DFT results

Task: estimate the RPBE result for Ca at the coincidence interface of Mo(001) with TiN(001) (one solute atom per 0.79 nm², matched at 8:9 surface cells, rotated by 45°, TiN strained by -0.7% and -0.7%) (remark: the same calculation in r2SCAN missed its lab check; an idealized interface, with no sites tried inside the TiN).
Answer: Rice-Wang strengthening energy per solute atom (positive = strengthening, negative = embrittling), solute remaining on the TiN surface 0.50 eV

Q: What does LAK on r²SCAN+rVV10 geometries give for hexagonal 2H-WS$_{2}$ (P63/mmc) with S sites 1.56% occupied by Cl (5.7×10²⁰ dopants/cm³) (bulk layered host, neutral dopants in periodic supercell geometry, lattice held at undoped r2SCAN+rVV10 values, site sym. m, w/o SOC) (remark: not checked against measurements; another form is close in energy, and other methods may prefer it)?
A: The chlorine character of the conduction band edge is 1.3 % and the CBM exchange splitting ΔE$_{ex}$ (minority − majority) is -0.003 eV.

Q: What does DD-r²SCAN give for a W-on-In substitution paired with the O self-interstitial in indium gallium zinc oxide (InGaZnO$_{4}$) [P2/m, #10] (ordered-cation cell, In site, coordination number 6 (O), d$_{avg}$ = 2.19 Å, M = 0 μB (q = +3), M = 1 μB (q = +2), metastable at q = +2) (remark: one charge is never the lowest (negative U); from an extrapolated curve; such barriers missed their lab check, and real ones can be far lower)?
A: The height of the crossing point above the initial-state minimum in the configuration coordinate diagram, electron capture at q = +3 is 0.04 eV.

Q: What does r²SCAN ΔSCF on r²SCAN+rVV10 geometries give for a C atom (in C3CoNO4; bonded to O, and to O and Ir of the surface) of reacted Co(CO)3(NO) (split into C2CoNO3 (on Ir) and CO (on Ir and O)) on 0.25 ML O(fcc)/Ir(111)-(2×2) (adsorbed at an areal density of 0.98/nm²) (remark: not checked against measurements; other products may be lower)?
A: The C 1s BE shift (adsorbate-free surface WF added, ref. C bound to O and Co in Co(CO)$_{3}$(NO) gas) is -1.61 eV, the initial-state part of the C 1s shift (relative to C bonded to O and Co in gaseous Co(CO)3(NO), after adding the adsorbate-free surface's work function) is 1.29 eV and the final-state (screening) part of the C 1s shift (relative to C bonded to O and Co in gaseous Co(CO)3(NO), after adding the adsorbate-free surface's work function) is -2.90 eV.

Task: estimate the r2SCAN result for a Zn atom (bonded to 4 O; 2.56 Å from the defect) at an O vacancy (charge 0; the missing O was bonded to 1 Ga and 3 Zn; nearest metals Ga at 1.6 Å, Zn at 1.7 Å, Zn at 2.6 Å, Zn at 2.8 Å and Ga at 3.2 Å) in a-Ga-Zn-O (cation ratio Ga:Zn = 1:5) (remark: not checked against measurements; a learned potential made the glass; with the core hole its sign may differ).
Answer: initial-state Zn 1s core-level shift (CLS) from the mean Zn binding energy in the defect-free film 0.64 eV and initial-state chemical shift of the Zn 1s XPS binding energy from the same atom's defect-free value 0.28 eV

Q: What does LC-ωPBE-D3(BJ)/SMD//B3LYP-D4 give for the aqueous-phase F⁻ attack that cleaves the Si–N bond of the SiN_x model cluster SiF$_{3}$-NHSiH$_{3}$ (associative attack at 1 molar etchant, with 2 more water molecules included explicitly) (remark: this method missed its lab check; the change with temperature is unreliable; ωB97M-V's Si-N barriers are far below those from measured etch rates)?
A: The log10(k$_{Eyring}$/s⁻¹) per bond at 80 °C with 1 mol/L etchant is 5.8.

Task: estimate the optB88-vdW//rev-vdW-DF2 result for the reaction Al(N(CH3)2)3* → Al(N(CH3)2)2* + N(CH3)2* on Al-terminated θ-CuAl2(001) precovered with 8.2 Cl per nm² (slab area 1.83 × 10⁻¹⁴ cm² per cell) (remark: the same calculation in rev-vdW-DF2 missed its lab check on clean surfaces' barriers; the surface itself rearranges; the layer rearranges into a higher form than its reference, and a lower one may exist; getting through the layer probably has a higher barrier; only an estimate, as no saddle converged).
Answer: E$_{a}$ from the adsorbed reactant 1.20 eV and apparent activation energy relative to the gas-phase reactant 0.24 eV

Task: estimate the HSE06 result for interstitial O near the interface of amorphous HfO2 on amorphous In3GaZn2O8 (4.3 Å into the amorphous In3GaZn2O8 from interface 2, bonded to 1 In + 2 O at charge +2, bonded to 3 In + 1 Zn at charge -2, Fermi level at the VBM of amorphous In3GaZn2O8, against O2 molecules) (remark: one site in one model; not checked against measurements).
Answer: defect formation energy E$_{f}$ for q = 0 1.16 eV